DFT results

crystal, space group, method, result
MoHf3, "Immm, No. 71", r2SCAN, nearest-neighbour bond length d(Hf–Mo) 2.74 Å
SnNiLa2, "Pnma, No. 62", r2SCAN, minimum Ni–Ni interatomic distance 2.63 Å; nearest-neighbour bond length d(La–Ni) 2.70 Å; nearest-neighbour bond length d(Ni–Sn) 2.74 Å